Simulation summary

| Compound | Case | Theory | Remark | Result |
|---|---|---|---|---|
| VNi2 on AlGaN2(0001) | - | r2SCAN with HSE06 band edges | this method failed its lab check | electron barrier 1.71 eV; hole barrier 2.47 eV |
| amorphous SiO2/largely crystalline HfO2 with an oxide layer of 75% Sc and 25% Al | - | r2SCAN with HSE06's opening | a learned potential made the glass | calculated slab gap 5.081 eV |
| GaN channel with an amorphous Pr0.9Sr0.1O1.45 dielectric | - | r2SCAN meta-GGA | a learned potential made the glass | insulator density 6.090 g/cm³; insulator's optical permittivity 4.099 |
| TaNi2Ga–BeTe(110) interface | - | r2SCAN meta-GGA | - | interface energy 0.99 J/m² |
| Sn_Ge at the GaAs/Ge(110) heterointerface | 1.46×10¹⁴ cm⁻² | r2SCAN meta-GGA | - | segregation energy (from the interior of Ge) -0.10 eV; shift of the band offsets (GaAs less Ge) 0.01 eV |
| Na4OI2(001)/Ba2ZrO4(001) junction | - | r2SCAN+rVV10 | - | work of separation 0.24 J/m²; shortest distance across 3.27 Å; interface dipole 0.21 eV |
| cubic LaAlO3(110)/Dy2O3(110) junction | - | r2SCAN+rVV10 | - | work of separation 1.67 J/m²; shortest distance across 2.20 Å; interface dipole 1.14 eV |
| Pt(110)/AgGaS2(101) junction | - | r2SCAN+rVV10 | - | shortest distance across 2.24 Å; interface dipole -0.20 eV |
| Pm-3m HoRh(110) on P4mm PbTiO3(100) | - | r2SCAN+rVV10 | this method failed a lab check: work of separation | work of separation 1.91 J/m² |
| Al(111) on YAlO3(001) (orthorhombic perovskite structure) | - | r2SCAN+rVV10 | this method failed a lab check: a work of adhesion's change between two substrates | work of separation 1.29 J/m²; work of adhesion (at most twice the metal's surface energy) 1.29 J/m²; contact angle 75 degrees |
| LaRh2(111)/TbHg(111) junction | - | r2SCAN+rVV10 | - | work of separation 3.40 J/m²; shortest distance across 2.78 Å; contact potential 0.29 eV |
| Ti2AlC(0001)/As2Te3(100) junction | - | r2SCAN+rVV10 | - | shortest distance across 2.52 Å; interface dipole 0.04 eV |